At the phonons alone in r²SCAN, at 300 K level, CoNi3Be4 in Im-3m shows a mean free path of electrons at 300 K in r2SCAN of 43.9 nm.